DFT results

* interface of In₀.₃₁₂₅Ga₀.₆₈₇₅As₀.₃₁₂₅Sb₀.₆₈₇₅ with AlSb, strained to GaSb (001): HSE06 + spin-orbit coupling valence band step from the second layer to the first layer 0.333 eV, calculated band gap Eg of the second layer 1.46 eV
* interface of CaSnO₃ with PbTiO₃, strained to SrTiO₃ (001): a dielectric-dependent hybrid + spin-orbit coupling valence band step from the second layer to the first layer -1.86 eV, calculated band gap Eg of the first layer 5.19 eV, calculated band gap Eg of the second layer 2.41 eV
* interface of GaN with AlGaN (Al fraction 0.5625), strained to Al₀.₅₆₂₅Ga₀.₄₃₇₅N (0001): HSE06 + spin-orbit coupling (remark: this method failed a lab check: barrier for holes) valence band step from the second layer to the first layer 0.495 eV
* interface of InAlP (In fraction 0.6875) with ZnCdS (Zn fraction 0.4375), strained to Ge (110): HSE06 + spin-orbit coupling valence band step from the second layer to the first layer 1.01 eV, calculated band gap Eg of the first layer 2.00 eV, calculated band gap Eg of the second layer 2.50 eV
* β-Al0.25Ga1.75O3/β-Al1.25In0.25Ga0.5O3 on β-Ga2O3(−201): a dielectric-dependent hybrid + spin-orbit coupling (remark: this method failed a lab check: barrier for holes) valence band step from the second layer to the first layer 0.0950 eV
* In0.625Al0.0625Ga0.3125As/In0.5Al0.5As0.0625P0.9375 on InP(001): HSE06 + spin-orbit coupling valence band step from the second layer to the first layer 0.505 eV, calculated band gap Eg of the first layer 0.630 eV
* interface of InGaN (In fraction 0.375) with InAlN (In fraction 0.125), strained to Mg₀.₁₂₅Zn₀.₈₇₅O (0001): HSE06 + spin-orbit coupling (remark: this method failed a lab check: barrier for holes) valence band step from the second layer to the first layer 0.725 eV
* interface of SiGe (Ge fraction 0.96875) with ZnSTe (Te fraction 0.625), strained to In₀.₁₂₅Ga₀.₈₇₅As (110): HSE06 + spin-orbit coupling valence band step from the second layer to the first layer 0.924 eV, calculated band gap Eg of the first layer 0.546 eV, calculated band gap Eg of the second layer 1.92 eV